GaCuCs4Po4 (I222, no. 23) by r²SCAN+rVV10 => total magnetic moment per atom 0.0 μ_B/atom
CoGe7 (P-1, no. 2) by DFT-r2SCAN => ρ_calc 5.78 g/cm^3, decomposition energy (negative if stable) 83 meV atom⁻¹, E_coh 3.93 eV/atom, Fermi-level density of states 0.14 per eV per atom
TaSb2 (C2/m, no. 12) by DFT-r2SCAN => bulk modulus 109 GPa; vs lab value: bulk modulus = 131.2 GPa (monoclinic, third-order Birch-Murnaghan fit, high-pressure synchrotron XRD)
As2TeSeS (Cc, no. 9) by r²SCAN+rVV10 => total magnetic moment per atom 0.0 μ_B/atom
Ga4O3 (P21/c) by r²SCAN+rVV10 => mean atomic volume 15 Å^3/atom
AgTlS2 (P2/c, no. 13) by DFT-r2SCAN => ρ_calc 6.08 g/cm^3, decomposition energy (negative if stable) 64 meV atom⁻¹, E_coh 2.88 eV/atom
FeCoNi2Ge2 (P-3m1) by DFT-r2SCAN => bulk modulus 179 GPa
In2Zn3N4 (I-4, no. 82) by DFT-r2SCAN => ρ_calc 6.21 g/cm^3, decomposition energy (negative if stable) 149 meV atom⁻¹, E_coh 3.06 eV/atom
CoMnNb (Cmcm, no. 63) by DFT-r2SCAN => total magnetic moment per atom 1.2 μ_B/atom
Y2VMoO6 (P21/c) by r²SCAN+U => mean atomic volume 12 Å^3/atom
RhSc2O5 (P2/c, no. 13) by DFT-r2SCAN => heat of formation -2.6 eV/atom
Mo3O5 (P-1, no. 2) by DFT-HSE06 => mean atomic volume 12 Å^3/atom